First-principles data

| Formula | Symmetry | Theory | Computed band gap [eV] | measured |
|---|---|---|---|---|
| A15 Ti3Sb | - | OFR2 | 0.00 | band gap 0 eV (A15, a metal, no gap) |
| CaS | R3m | LDA (VWN) | 2.29 | CaS (Fm-3m): band gap 4.4 eV |